When hafnium titanium nitride (HfTi2N2) (space group Cmmm, No. 65) is calculated with DFT (r2SCAN), the net moment is 0.00 μB per atom.
When WC-type NbN (space group P-6m2) is calculated with DFT (r2SCAN), the net moment is 0.00 μB per atom.